DFT results

Within r2SCAN, rhombohedral Sn2CdPb2S5 (R-3m, no. 166) (under biaxial strain of +1.5% in the (0001) plane, other dimensions fixed) is found to have a total energy per atom referenced to zero strain of 4.697 meV atom⁻¹ and a mean biaxial stress (tension positive) of 1.984 GPa.
Within PBEsol, orthorhombic SrBaO4 (Cmmm, no. 65) (biaxial ε∥ = +1%, (100) plane) is found to have a total energy per atom referenced to zero strain of 1.210 meV atom⁻¹ and a mean biaxial stress (tension positive) of 1.573 GPa.
trigonal Ag2Cu3Ni (P-3m1, no. 164) (+2% uniaxial deformation along [0001]) was studied in PET-OMAD-S (machine-learned potential), where its total energy per atom referenced to zero strain equals 2.824 meV atom⁻¹ and its axial stress under uniaxial loading (tensile positive) equals 3.472 GPa.
Within PET-MAD-S 1.6 (machine-learned potential), tetragonal AlZnPdRh (P4mm, no. 99) (-1.5% uniaxial deformation along [110]) is found to have a total energy per atom referenced to zero strain of 1.981 meV atom⁻¹ and an axial stress under uniaxial loading (tensile positive) of -2.947 GPa.
delafossite AlAgO2 (R-3m, no. 166) (biaxial ε∥ = +0.8%, (10-10) plane) was studied in PBEsol, where its total energy per atom referenced to zero strain equals 1.834 meV atom⁻¹ and its mean biaxial stress (tension positive) equals 3.296 GPa.
Within PET-OMAD-S (machine-learned potential), PtAu4 (I4/m) (+1.5% biaxial strain in the (100) plane, other dimensions held) is found to have a total energy per atom referenced to zero strain of 8.387 meV atom⁻¹ and a mean biaxial stress (tension positive) of 5.273 GPa.
cubic Cr4TaTi (F-43m, no. 216) (biaxial ε∥ = +2%, (110) plane) was studied in MACE-MPA-0 (machine-learned potential), where its total energy per atom referenced to zero strain equals 9.048 meV atom⁻¹ and its mean biaxial stress (tension positive) equals 5.256 GPa.
LaPdGe2Si (I4mm) (+2% biaxial strain in the (100) plane) was studied in AM05 (remark: doubtful), where its total energy per atom referenced to zero strain equals 5.259 meV atom⁻¹.
Within WC, Ca3SnF2 (Cmcm) (+1.6% biaxial strain in the (001) plane) is found to have a total energy per atom referenced to zero strain of 2.715 meV atom⁻¹ and a mean biaxial stress (tension positive) of 1.183 GPa.
tetragonal PdNaCsH2 (I4mm, no. 107) (under biaxial strain of +1.5% in the (001) plane, other dimensions fixed) was studied in PBEsol, where its total energy per atom referenced to zero strain equals 1.208 meV atom⁻¹ and its mean biaxial stress (tension positive) equals 0.581 GPa.
Within r2SCAN, AlScN2 (C2/m) (+3% biaxial strain in the (100) plane) is found to have a total energy per atom referenced to zero strain of 29.49 meV atom⁻¹ and a mean biaxial stress (tension positive) of 14.92 GPa.
Within PET-OMAD-S (machine-learned potential), orthorhombic SnWO4 (Pnna, no. 52) (biaxial ε∥ = +0.75%, (100) plane) is found to have a total energy per atom referenced to zero strain of 0.746 meV atom⁻¹ and a mean biaxial stress (tension positive) of 1.209 GPa.
Within PET-MAD-S 1.6 (machine-learned potential), CdHg3Te4 (Amm2) (+3.6% shear strain between [001] and [100]) is found to have a total energy per atom referenced to zero strain of 2.666 meV atom⁻¹ and a shear component of the stress tensor of 0.691 GPa.
MgTaCo2 (P4/mmm) (+0.8% biaxial strain in the (001) plane) was studied in PET-OMat-S (machine-learned potential), where its total energy per atom referenced to zero strain equals 1.021 meV atom⁻¹ and its mean biaxial stress (tension positive) equals 1.421 GPa.
Within PBEsol, chalcopyrite SnCdAs2 (I-42d, no. 122) (under biaxial strain of -1.5% in the (100) plane, other dimensions fixed) is found to have a total energy per atom referenced to zero strain of 4.869 meV atom⁻¹ and a mean biaxial stress (tension positive) of -1.924 GPa.
Within vdW-DF3-opt1, cubic InN (under biaxial strain of -4.5% in the (110) plane, other dimensions fixed) is found to have a total energy per atom referenced to zero strain of 67.98 meV atom⁻¹ and a mean biaxial stress (tension positive) of -16.52 GPa.
Al2MgO4 spinel (biaxial ε∥ = -3%, (110) plane) was studied in PET-OMAD-S (machine-learned potential), where its total energy per atom referenced to zero strain equals 20.94 meV atom⁻¹ and its mean biaxial stress (tension positive) equals -12.05 GPa.
Within PBEsol, sphalerite ZnSe (uniaxial strain ∥ [110]: +2.25%, transverse dimensions constant) is found to have a total energy per atom referenced to zero strain of 3.783 meV atom⁻¹ and an axial stress under uniaxial loading (tensile positive) of 2.370 GPa.
trigonal Al3PAs2 (P3m1, no. 156) (+1% uniaxial deformation along [1-100]) was studied in r2SCAN-L, where its total energy per atom referenced to zero strain equals 0.712 meV atom⁻¹ and its axial stress under uniaxial loading (tensile positive) equals 1.174 GPa.
B1 TaC (biaxial ε∥ = -1.6%, (110) plane) was studied in PET-OMat-S (machine-learned potential), where its total energy per atom referenced to zero strain equals 11.09 meV atom⁻¹ and its mean biaxial stress (tension positive) equals -10.13 GPa.
rhombohedral HgCd4S3Te2 (R3m, no. 160) ([11-20], [1-100] shear strain component = +4.5%) was studied in Stillinger-Weber (force field), where its total energy per atom referenced to zero strain equals 4.511 meV atom⁻¹ and its shear component of the stress tensor equals 1.148 GPa.
spinel ZnGa2O4 (Fd-3m) (-1.5% uniaxial strain along [111]) was studied in GFN1-xTB (tight binding), where its total energy per atom referenced to zero strain equals 1.067 meV atom⁻¹ and its axial stress under uniaxial loading (tensile positive) equals -1.954 GPa.
A15 Cr3Ge (under biaxial strain of -3% in the (001) plane, other dimensions fixed) was studied in PET-OMAD-S (machine-learned potential), where its total energy per atom referenced to zero strain equals 40.94 meV atom⁻¹ and its mean biaxial stress (tension positive) equals -20.40 GPa.
arsenopyrite-type FeAsTe (-3% uniaxial deformation along [010]) was studied in N12, where its total energy per atom referenced to zero strain equals 15.65 meV atom⁻¹ and its axial stress under uniaxial loading (tensile positive) equals -9.883 GPa.